First-principles data

[r2SCAN] zinc tin nitride [Pmc21]: κ_lat along the a axis at 300 K from the phonon Boltzmann equation in r2SCAN = 61.94 W/mK, lattice contribution to the thermal conductivity along b at 300 K (Boltzmann transport, r2SCAN meta-GGA) = 47.48 W/mK, lattice thermal conductivity along the c axis at 300 K (BTE, r2SCAN) = 51.95 W/mK, phonon mean-free-path at a normalised accumulated thermal conductivity of 0.5 at 300 K (Peierls–Boltzmann equation, r²SCAN) = 226.4 nm, average LTC at 300 K excluding isotope scattering, from r2SCAN Boltzmann transport calculations = 63.32 W/mK, τ_4ph⁻¹/τ_tot⁻¹ for heat-carrying modes (r2SCAN-BTE, T = 300 K) = 5.8 %
[r2SCAN] ScAgTe2 [P-421m]: κ_lat along the a axis at 300 K from the phonon Boltzmann equation in r2SCAN = 1.10 W/mK, lattice contribution to the thermal conductivity along b at 300 K (Boltzmann transport, r2SCAN meta-GGA) = 1.10 W/mK, lattice thermal conductivity along the c axis at 300 K (BTE, r2SCAN) = 1.02 W/mK, phonon mean-free-path at a normalised accumulated thermal conductivity of 0.5 at 300 K (Peierls–Boltzmann equation, r²SCAN) = 17.7 nm, average LTC at 300 K excluding isotope scattering, from r2SCAN Boltzmann transport calculations = 1.08 W/mK, τ_4ph⁻¹/τ_tot⁻¹ for heat-carrying modes (r2SCAN-BTE, T = 300 K) = 14.4 %
[r2SCAN+rVV10] Ga2BeGeN4 [I-4]: κ_lat along the a axis at 300 K from the phonon Boltzmann equation in r2SCAN = 79.32 W/mK, lattice contribution to the thermal conductivity along b at 300 K (Boltzmann transport, r2SCAN meta-GGA) = 79.32 W/mK, lattice thermal conductivity along the c axis at 300 K (BTE, r2SCAN) = 74.17 W/mK, phonon mean-free-path at a normalised accumulated thermal conductivity of 0.5 at 300 K (Peierls–Boltzmann equation, r²SCAN) = 230.8 nm, average LTC at 300 K excluding isotope scattering, from r2SCAN Boltzmann transport calculations = 88.89 W/mK, τ_4ph⁻¹/τ_tot⁻¹ for heat-carrying modes (r2SCAN-BTE, T = 300 K) = 1.8 %
[r2SCAN] Au2InGaTe4 [I-4]: κ_lat along the a axis at 300 K from the phonon Boltzmann equation in r2SCAN = 2.90 W/mK, lattice contribution to the thermal conductivity along b at 300 K (Boltzmann transport, r2SCAN meta-GGA) = 2.90 W/mK, lattice thermal conductivity along the c axis at 300 K (BTE, r2SCAN) = 0.90 W/mK, phonon mean-free-path at a normalised accumulated thermal conductivity of 0.5 at 300 K (Peierls–Boltzmann equation, r²SCAN) = 47.2 nm, average LTC at 300 K excluding isotope scattering, from r2SCAN Boltzmann transport calculations = 2.24 W/mK, τ_4ph⁻¹/τ_tot⁻¹ for heat-carrying modes (r2SCAN-BTE, T = 300 K) = 18.0 %
[r2SCAN] MgF2 [Pa-3]: κ_lat along the a axis at 300 K from the phonon Boltzmann equation in r2SCAN = 9.76 W/mK, lattice contribution to the thermal conductivity along b at 300 K (Boltzmann transport, r2SCAN meta-GGA) = 9.76 W/mK, lattice thermal conductivity along the c axis at 300 K (BTE, r2SCAN) = 9.76 W/mK, phonon mean-free-path at a normalised accumulated thermal conductivity of 0.5 at 300 K (Peierls–Boltzmann equation, r²SCAN) = 8.8 nm, average LTC at 300 K excluding isotope scattering, from r2SCAN Boltzmann transport calculations = 9.86 W/mK, τ_4ph⁻¹/τ_tot⁻¹ for heat-carrying modes (r2SCAN-BTE, T = 300 K) = 6.3 %; vs measured: MgF2 (P42/mnm): thermal conductivity 21 W/(m K) (single crystal, in the basal plane), thermal conductivity 0.21 W/(cm K) (single crystal, along c, at 273 or 293 K)
[r2SCAN] WSc2O6 [P42/mnm]: κ_lat along the a axis at 300 K from the phonon Boltzmann equation in r2SCAN = 10.46 W/mK, lattice contribution to the thermal conductivity along b at 300 K (Boltzmann transport, r2SCAN meta-GGA) = 10.46 W/mK, lattice thermal conductivity along the c axis at 300 K (BTE, r2SCAN) = 9.48 W/mK, phonon mean-free-path at a normalised accumulated thermal conductivity of 0.5 at 300 K (Peierls–Boltzmann equation, r²SCAN) = 52.5 nm, average LTC at 300 K excluding isotope scattering, from r2SCAN Boltzmann transport calculations = 10.18 W/mK, τ_4ph⁻¹/τ_tot⁻¹ for heat-carrying modes (r2SCAN-BTE, T = 300 K) = 7.3 %
[r2SCAN] Ag2MgGeTe4 [Pc]: κ_lat along the a axis at 300 K from the phonon Boltzmann equation in r2SCAN = 0.79 W/mK, lattice contribution to the thermal conductivity along b at 300 K (Boltzmann transport, r2SCAN meta-GGA) = 0.67 W/mK, lattice thermal conductivity along the c axis at 300 K (BTE, r2SCAN) = 0.83 W/mK, phonon mean-free-path at a normalised accumulated thermal conductivity of 0.5 at 300 K (Peierls–Boltzmann equation, r²SCAN) = 57.2 nm, average LTC at 300 K excluding isotope scattering, from r2SCAN Boltzmann transport calculations = 0.77 W/mK, τ_4ph⁻¹/τ_tot⁻¹ for heat-carrying modes (r2SCAN-BTE, T = 300 K) = 26.1 %
[r2SCAN+rVV10] InSiAs [Imm2]: κ_lat along the a axis at 300 K from the phonon Boltzmann equation in r2SCAN = 22.25 W/mK, lattice contribution to the thermal conductivity along b at 300 K (Boltzmann transport, r2SCAN meta-GGA) = 14.40 W/mK, lattice thermal conductivity along the c axis at 300 K (BTE, r2SCAN) = 17.17 W/mK, phonon mean-free-path at a normalised accumulated thermal conductivity of 0.5 at 300 K (Peierls–Boltzmann equation, r²SCAN) = 219.8 nm, average LTC at 300 K excluding isotope scattering, from r2SCAN Boltzmann transport calculations = 18.05 W/mK, τ_4ph⁻¹/τ_tot⁻¹ for heat-carrying modes (r2SCAN-BTE, T = 300 K) = 13.7 %